First-principles data

Within r2SCAN+rVV10 with HSE06 band edges, tetragonal CuAlSe2(101) covered by orthorhombic Cu3Sn(001) (remark: this method failed a lab check: a barrier's change between two metals on one substrate) is found to have a Schottky barrier height for electrons of 1.26 eV and a Schottky barrier height for holes of 1.05 eV.
Within r2SCAN+rVV10 with HSE06 band edges, orthorhombic CaBr2(110) covered by fcc Ag(111) (remark: this method failed a lab check: a barrier's change between two metals on one substrate) is found to have a Schottky barrier height for electrons of 2.16 eV and a Schottky barrier height for holes of 3.73 eV.
Within r2SCAN+rVV10 with HSE06 band edges, Pm-3m VTc(110) on Pna21 ZnCl2(010) (remark: this method failed a lab check: a barrier's change between two metals on one substrate) is found to have a Schottky barrier height for electrons of 1.15 eV and a Schottky barrier height for holes of 4.42 eV.
Within r2SCAN+rVV10 with HSE06 band edges, ML ZrNCl in contact with NiTe2 (remark: this method failed a lab check: a barrier's change between two contacts, against spectra) is found to have a Schottky barrier height for electrons of 0.258 eV and a Schottky barrier height for holes of 2.62 eV.